Computed values

With r2SCAN+rVV10, we obtain for BaHfN2(001) (P4/nmm)/InP(100) (F-43m) a smallest cross-interface atomic separation of 1.72 Å and an interface dipole potential of -4.81 eV.

Calculations on a bilayer with SnS2 on top of PbI2 with r2SCAN+rVV10 with HSE06 band edges (remark: this method failed a lab check: barrier for holes) yield a valence-band edge of PbI2 above that of SnS2 of 0.582 eV.

Calculations on Ba6BiP3 in No. 11 with HSE06 with spin-orbit coupling where it matters, over all directions yield a m_e* of 0.47 m_e.

With r2SCAN+rVV10 with HSE06 band edges, we obtain for the NaScO2(0001) (R-3m)/HfO2(101) (P4_2/nmc) interface a valence-band edge of NaScO2 above that of HfO2 of 4.62 eV and a conduction-band edge of NaScO2 above that of HfO2 of 4.10 eV.

With r2SCAN+rVV10 with HSE06 band edges, we obtain for a bilayer with YOI on top of In2Se3-tet (remark: this method failed a lab check: barrier for holes) a valence-band edge of In2Se3-tet above that of YOI of 1.36 eV.

With r2SCAN+rVV10, we obtain for Bi2Ru2O7(111) (Fd-3m)/NiSi2(111) (Fm-3m) a work of separation of 3.11 J m⁻², a smallest cross-interface atomic separation of 1.65 Å and a Φ(Bi2Ru2O7) − Φ(NiSi2) of 0.801 eV.

Calculations on a bilayer with Bi2Te2S on top of In2Se3-tet with r2SCAN+rVV10 yield a binding energy E_b of 13.1 meV/Å², a vertical distance between the layers of 3.55 Å and an interface dipole energy of -0.0264 eV.

Calculations on the interface between Mo3Si and InAlAs2(110) with r²SCAN yield an interface energy of 1.66 J m⁻².

Calculations on Cmce KO(010) on Fm-3m MgO(100) with r2SCAN+rVV10 yield a work of separation of 0.384 J m⁻², a smallest cross-interface atomic separation of 2.30 Å and an interface dipole potential of -1.53 eV.

Calculations on the GaSe(0001) (P6_3/mmc)/CuGaS2(101) (I-42d) interface with r2SCAN+rVV10 with HSE06 band edges yield a valence-band edge of GaSe above that of CuGaS2 of 0.405 eV and a conduction-band edge of GaSe above that of CuGaS2 of 0.0149 eV.

Calculations on RaCu2O2 in I41/amd with r²SCAN yield a volumetric mass density of 7.32 g/cc, an E_compound − E_competing phases of -19 meV/atom and a cohesive energy per atom of 4.41 eV atom⁻¹.

Calculations on Co2FeGa in Fm-3m with r²SCAN yield a modulus of elasticity in shear of 105 GPa and a modulus of elasticity of 269 GPa.

Calculations on Pnma Ni2Si(101) on I4/mcm Mo2B(101) with r2SCAN+rVV10 yield a work of separation of 4.74 J m⁻², a smallest cross-interface atomic separation of 2.05 Å and a Φ(Ni2Si) − Φ(Mo2B) of 0.897 eV.

With r2SCAN+rVV10, we obtain for SiO2(001) (P4_32_12)/BN(100) (F-43m), coincidence cell 2 a smallest cross-interface atomic separation of 1.45 Å.

Calculations on TiTe2(0001) (P-3m1)/RbNdS2(10-14) (R-3m) with r2SCAN+rVV10 yield a smallest cross-interface atomic separation of 3.50 Å and an interface dipole potential of 0.591 eV.

With r2SCAN+rVV10, we obtain for R-3c NdAlO3(10-14) on Fd-3m Si(110) a work of separation of 1.92 J m⁻², a smallest cross-interface atomic separation of 1.75 Å and an interface dipole potential of -1.69 eV.

With r²SCAN, we obtain for the (100) surface plane of LiPd4Zn8 in No. 139 a γ_surf of 1.08 J m⁻².

Calculations on Im-3m Li(110) on Pm-3m ThTe(100), fit 4 with r2SCAN+rVV10 yield a work of separation of 1.49 J m⁻², a smallest cross-interface atomic separation of 3.18 Å and a Φ(Li) − Φ(ThTe) of -0.665 eV.

With r2SCAN+rVV10 with HSE06 band edges, we obtain for Pbcm PbO(100) on Fd-3m Si(110) a valence-band edge of PbO above that of Si of -0.932 eV and a conduction-band edge of PbO above that of Si of 0.851 eV.

Calculations on the InSb0.8125As0.1875–InSb heterointerface, coherently strained to (001)-oriented InAs0.375Sb0.625 with HSE06+SOC (remark: a layer has next to no gap) yield a conduction-band edge of InSb above that of InSb0.8125As0.1875 of 0.242 eV, a valence-band edge of InSb0.8125As0.1875 above that of InSb of -0.124 eV, a theoretical band gap E_g of InSb0.8125As0.1875 of -0.00460 eV and a theoretical band gap E_g of InSb of 0.113 eV.

With r2SCAN+rVV10 with HSE06 band edges, we obtain for Fm-3m Ca(111) on Fd-3m C(111), fit 2 (remark: this method failed a lab check: a barrier's change between two metals on one substrate) an electron barrier height of 3.89 eV and a hole barrier height of 1.42 eV.

With r2SCAN+rVV10, we obtain for Fm-3m Rb2Te(110) on I-42d CuGaSe2(101) a work of separation of 0.585 J m⁻², a smallest cross-interface atomic separation of 2.63 Å and an interface dipole potential of -2.54 eV.

With r2SCAN+rVV10, we obtain for Ag(100) (Fm-3m)/CaSe(100) (Fm-3m) (remark: this method failed a lab check: work of separation) a work of separation of 0.760 J m⁻².

With r2SCAN+rVV10, we obtain for GaSb(111)A (F-43m)/Ga2O3(0001) (R-3c) a work of separation of 0.832 J m⁻², a smallest cross-interface atomic separation of 2.08 Å and an interface dipole potential of 0.416 eV.